With r2SCAN+rVV10, we obtain for SiN2H6F4 in P21/c a bulk modulus of 18 GPa.
Calculations on TiCs2Br4 in I4/mmm with r2SCAN+U+rVV10 yield a Cs 5p electron count per atom (filled states) of 6.0, a DOS-weighted average of E − E_VBM over occupied Cs 5p states of -8.55 eV, a Ti 3d electron count per atom (filled states) of 2.7, a DOS-weighted average of E − E_VBM over occupied Ti 3d states of -1.20 eV, a Br 4p electron count per atom (filled states) of 5.7 and a DOS-weighted average of E − E_VBM over occupied Br 4p states of -3.17 eV.
With r²SCAN, we obtain for GdAu2S4O16 in C2/m a magnetic moment on the gadolinium atom of 6.91 μ_B.
Calculations on Bi3GeS6 in Cmc21 with r2SCAN+rVV10 yield a bulk modulus of 53 GPa.